Simulation summary

[r2SCAN with spin–orbit coupling] FeCo2Pt6 [C2/m]: orbital moments (spins along [1 0 −0.23], Fe) = 0.061 μB, orbital moments (spins along [1 0 −0.23], Co) = 0.062 μB, orbital moments (spins along [0.47 0 1], Fe) = 0.070 μB, orbital moments (spins along [0.47 0 1], Co) = 0.058 μB
[HSE06 with spin–orbit coupling] tetragonal Na₂U₂SiO₈F₂ [I4₁/amd, No. 141], valence-band holes: highest power factor over relaxation time (with a coefficient of at least 100 microvolt per K, 300 K) = 9.4 ×10¹⁰ W/(m K² s)
[r2SCAN with spin–orbit coupling] Fe2CoB2 [Immm]: orbital moments (spins along b, Fe) = 0.039 μB, orbital moments (spins along b, B) = -0.002 μB, orbital moments (spins along a, Fe) = 0.046 μB, orbital moments (spins along a, B) = -0.001 μB
[r2SCAN with spin–orbit coupling] hexagonal Zn₂InGaO₅ [P6₃/mmc, No. 194], conduction electrons: Seebeck coefficient at 600 K (doping 1e+20 per cm³) = -67 μV/K
[r2SCAN with spin–orbit coupling] monoclinic Co₂Ni₂Pt₅ [C2/m, No. 12]: orbital moments (spins along [2 0 −3], Co) = 0.068 μB, orbital moments (spins along [2 0 −3], Ni) = 0.009 μB, orbital moments (spins along [1 0 0.87], Co) = 0.056 μB, orbital moments (spins along [1 0 0.87], Ni) = 0.024 μB
[r2SCAN with spin–orbit coupling] monoclinic Ag₂Cr₂GeS₆ [C2/m, No. 12]: magnetic anisotropy constant = 0.012 MJ/m³, magnetic anisotropy energy = 0.0086 meV per magnetic atom
[r2SCAN+rVV10] SrPdPtBi2 [P21/m]: field gradient Vzz (Pt) = -3.45 ×10²¹ V/m², field gradient's asymmetry (Pt) = 0.44
[r2SCAN with spin–orbit coupling] monoclinic potassium hexachlorostannate(IV) [P2₁/c, No. 14], conduction electrons: Seebeck coefficient at 300 K (doping 1e+21 per cm³) = -22 μV/K